Computed values

ordered Sn0.75Si0.25C (P-43m, No. 215) by GGA-PBEsol -> theoretical bandgap 1.63 eV
orthorhombic TaNi3 by r²SCAN -> formation energy per atom -0.33 eV atom⁻¹
HfZrTi6N8 (P2/m, No. 10) by GFN1-xTB (tight binding) -> shear sound speed (polycrystalline) 3.973 km/s, elastic Debye temperature θ_D 624.2 K
MnP-type NiSi (Pnma), (001) surface, 8.3 Å film by GGA-PBE (remark: doubtful: it includes the strain energy of another functional's geometry) -> E_surf 2.04 J m⁻²
TiNiGe (Pnma), (100) surface, 6.2 Å film by GGA-PBEsol -> mean distance to the closest neighbouring atom 2.349 angstrom, extent of the slab's atomic coordinates along the surface normal 5.329 angstrom, shortest nearest-neighbor distance 2.258 angstrom
2H-WSSe (P63mc, No. 186), freestanding sheet, 3 layers by rev-vdW-DF2 -> harmonic average of the effective mass of holes over crystal directions 1.199 m_0
Janus PtSSe (P3m1), sheet, 5 layers by r2SCAN+rVV10 (remark: doubtful) -> near-Fermi-level density of states (DOS, window half-width ≈ 0.2 eV) 0.139 states/eV per atom
breithauptite (NiSb), (10-10) slab, 6.9 Å film by GGA-PBE -> E_surf 0.85 J m⁻²
SnSi5 (I-4m2, No. 119) by HSE06@PBE -> theoretical bandgap 0.82 eV
ordered TiSi0.75Ge0.25 (Fmmm, No. 69) by AM05 (remark: doubtful: it includes the strain energy of another functional's geometry) -> formation energy per atom -0.61 eV atom⁻¹
HfZrSi2O8 (I-4m2, No. 119), Fe dopant on a Si site (site 2 of 2), 25% Fe by GGA-PBE -> length of lattice vector a 6.677 angstrom, length of lattice vector c 6.103 angstrom, avg. dopant–NN distance (4 neighbors) 1.773 angstrom, atomic volume change ΔΩ/Ω_0 2.279 %
Sr2MgWO6(100) surface (I4/m, No. 87), 5.6 Å film by GGA-PBEsol -> electron affinity χ 2.22 eV